1. orthorhombic Mn₃Al₄ (Immm, #71): r2SCAN meta-GGA shear modulus μ 65 GPa, elastic modulus (E) 150 GPa